Calculated properties

Crystal & Symmetry & Case & Theory & Energy relative to the unstrained cell [meV/atom] & Mean in-plane stress, positive in tension [GPa] \\
\hline
trigonal Mg$_{3}$SbBi & P3m1, No. 156 & biaxial ε$_{∥}$ = -0.8%, (0001) plane & r2SCAN & 1.128 & -0.854 \\